formula; system; theory; remark; shortest Ni–Al bond [angstrom]; distance from Ni to its farthest bonded Al neighbor [angstrom]; shortest Ni-Ni bond distance [angstrom]; length of the longest nickel–nickel bond [angstrom]; length of the Ni-Mo bond to the adsorbed species [angstrom]
clean NiAl(110) surface; "surface Ni atom (bonded to 6 Al and 4 Ni, and to Mo of the adsorbate; 0.3 Å below the adsorbate-free surface's top heavy atom) beside intact adsorbed MoCl5, θ = 1.08 nm⁻²"; r²SCAN+rVV10; may be in another magnetic state; 2.35; 2.50; 2.72; 2.93; 2.61